Calculated properties

crystal; space group; system; method; remark; result
silica (SiO2); Ibam; iron substitutional on silicon (site 2 of 2), 1 in 12; CAM-B3LYP; -; "theoretical gap between filled and empty levels 5.100 eV; net spin moment of the cell 4 μB; largest spin moment on one atom 3.165 μB"
Li2FeBr4; Cmmm; Ga substituting for Fe, 1 in 4; HSE06; -; "theoretical gap between filled and empty levels 0.876 eV; net spin moment of the cell 13 μB; largest spin moment on one atom 3.704 μB"
NbW2ReSe8; Imm2; neutral W vacancy, 24-atom cell; rVV10; -; theoretical gap between filled and empty levels 0.000 eV
Ca9 O2 Sn3; P-3m1; neutral vacant tin site (site 2 of 2), 28-atom cell; r2SCAN+D3(BJ)-ATM; -; theoretical gap between filled and empty levels 0.000 eV
B20 iron monosilicide; -; -; WC; -; theoretical gap between filled and empty levels 0.139 eV
Cl6 Rb2 Se1; Fm-3m; neutral rubidium self-interstitial, 36-atom cell; HSE06; -; "theoretical gap between filled and empty levels 1.393 eV; net spin moment of the cell 1 μB; largest spin moment on one atom 0.439 μB"
ordered MoS0.5Te1.5; P-6m2; iron substitutional on molybdenum (site 1 of 3), 1 in 12; r2SCAN+rVV10; doubtful: the moment doesn't fit the electron count, so bands are partly filled on this k-mesh; theoretical gap between filled and empty levels 0.000 eV
C1 Si10 Sn1; Pm; phosphorus substitutional on silicon (site 10 of 10), 1 in 40; HSE06; -; theoretical gap between filled and empty levels 0.000 eV
Al5 As7 In2; Cm; neutral indium-on-arsenic antisite defect (site 7 of 7), 42-atom cell; B3PW91; -; "theoretical gap between filled and empty levels 0.881 eV; net spin moment of the cell 2 μB; largest spin moment on one atom 0.325 μB"
Cd3 O7 Zn4; Cm; neutral vacant cadmium site (site 1 of 3), 28-atom cell; HSE06; -; "theoretical gap between filled and empty levels 0.543 eV; net spin moment of the cell 2 μB; largest spin moment on one atom 0.734 μB"
YSc3C2S2; P3m1; As substituting for S (next to 3 Sc and 3 Y), 25% As; r²SCAN; -; theoretical gap between filled and empty levels 0.000 eV
uranium(VI) oxide (UO3); P212121; hydrogen substitutional on oxygen (site 1 of 3), 1 in 24; HSE06; -; "theoretical gap between filled and empty levels 1.887 eV; net spin moment of the cell 1 μB; largest spin moment on one atom 1.064 μB"
ordered LiInS0.5Te1.5; C2; bismuth substitutional on tellurium (site 1 of 2), 1 in 12; N12; -; theoretical gap between filled and empty levels 0.111 eV
1T-titanium disulfide; -; tungsten substitutional on titanium, 1 in 9; r²SCAN; -; theoretical gap between filled and empty levels 0.000 eV
Pb4 S4 Se3 Sn3; Cm; -; TM; -; theoretical gap between filled and empty levels 0.052 eV
SO3; P21/c; Fe substituting for S, 1 in 8; HISS; -; "theoretical gap between filled and empty levels 4.036 eV; net spin moment of the cell 2 μB; largest spin moment on one atom 0.795 μB"
MgTa2O6; P42/mnm; C substituting for O (site 1 of 2), 1 in 24; PBEsol; -; theoretical gap between filled and empty levels 0.300 eV
As8 Ga9 N1; P31m; neutral vacant arsenic site (site 1 of 3), 36-atom cell; LDA; -; theoretical gap between filled and empty levels 0.000 eV
ordered Sc0.375Ga0.375Al0.25N; Cmm2; neutral vacant gallium site (site 2 of 2), 32-atom cell; HSE06; -; "theoretical gap between filled and empty levels 0.914 eV; net spin moment of the cell 3 μB; largest spin moment on one atom 0.694 μB"
graphite (C); P63/mmc; Be substituting for C (site 1 of 2), 1 in 48; r2SCAN+rVV10; -; theoretical gap between filled and empty levels 0.000 eV
M'-type gadolinium tantalate; -; carbon substitutional on oxygen (3-fold site), 12.5% C; PBE0-1/3; -; "theoretical gap between filled and empty levels 3.659 eV; net spin moment of the cell 16 μB; largest spin moment on one atom 6.976 μB"
As1 Ga4 N1 P2; Cm; -; PBEsol; -; theoretical gap between filled and empty levels 0.000 eV
ordered InP0.5Sb0.5; Pm; cadmium substitutional on indium (site 4 of 6), 1 in 12; r2SCAN+rVV10; -; theoretical gap between filled and empty levels 0.000 eV
Sb4Te3; R-3m; Cd substituting for Sb (3-fold site), 1 in 16; PBEsol; -; theoretical gap between filled and empty levels 0.000 eV